Calculated properties

At the harmonic transition-state theory on optB88-vdW//rev-vdW-DF2 level, the reaction SiH3N(CH3)2* → N(CH3)2* + SiH3* on Si-terminated C54-TiSi2(111) precovered with 13.2 F per nm² (1.36 nm² cell) (remark: the same calculation in rev-vdW-DF2 missed its lab check on clean surfaces' barriers; the surface itself rearranges; the layer rearranges into a lower form than its reference; it may split as it lands; the layer has a lower arrangement that the search missed; the barrier may be too high, as the path starts above the reactants' lowest state; counts from the reactant's rearranged layer; the top may be too high, as its layer is in a higher form than the reactant's; the search may have missed a lower arrangement of the layer; may include a further rebuilding of the surface; the layer is metastable; may be too fast, as any rise to the separated fragments isn't counted) shows a log10 of the forward rate constant in s⁻¹ (200 °C) of -6.6, a log10 of the forward rate constant in s⁻¹ (300 °C) of -3.2 and a log10 of the forward rate constant in s⁻¹ (400 °C) of -0.9. According to harmonic transition-state theory on rev-vdW-DF2, the reaction Co(tmeda)Cl2* → Co(CH3N(CH2)CH2CH2N(CH3)CH3)Cl2* + H* on Co/Si-terminated CoSi(100) precovered with 5.1 CH3 per nm² (1.56 nm² cell, tmeda: tetramethylethylenediamine) (remark: this method missed its lab check on clean surfaces' barriers; the barrier may be too low, as DFT didn't follow the whole path; may be too fast, as any rise to the separated fragments isn't counted) has a log10 of the forward rate constant in s⁻¹ (200 °C) of -3.0, a log10 of the forward rate constant in s⁻¹ (300 °C) of -0.1, a log10 of the forward rate constant in s⁻¹ (400 °C) of 1.9 and a log10 of the reaction probability per collision from the gas (300 °C, if the layer doesn't block it) of -3.2.